## Y4C4IBr3, 2D sheet
DFT-PBE results
mixing enthalpy ΔH_mix with respect to YCBr and YCI in the same 2D structure: 0.870 meV atom⁻¹

## TiSn3S4Te2Se2 (#8)
HSEsol results
calculated bandgap: 0.00 eV

## Al2TeSe, Sb substituting for Se in a sheet, 1 in 9
DFT-PBEsol results
unit-cell edge length a: 3.931 Å
separation of the outermost nuclei along the surface normal: 5.049 Å
mean dopant–neighbour distance over the 3 closest atoms: 2.638 Å
relative variation of the area per atom: 1.774 %

## GaAlNAs (R3m), (11-20) surface, 7.2 Å film
DFT-PBE results
nearest-neighbor distance averaged over all atoms: 2.022 Å
slab thickness between the outermost nuclei: 6.663 Å
minimum nearest-neighbour distance: 1.827 Å

## tetrataenite (NiFe), (101) surface plane, 10.1-Å-thick slab
PW91 results
remark: doubtful: it includes the strain energy of another functional's geometry
surface energy per unit area: 2.34 J/m2

## GeCr2SiSe6, In on the Si site (In_Si) in a sheet, site fraction 1/4
DFT-PBE results
remark: doubtful
EA: 5.03 eV

## L12 lanthanum tristannide (#221), (111) surface plane, 5.5-Å-thick slab
PW91 results
remark: doubtful: it includes the strain energy of another functional's geometry
surface energy per unit area: 0.48 J/m2

## TiNiSi2 (#31), (100) surface plane, 7.6-Å-thick slab
DFT (LDA) results
electron work function: 4.46 eV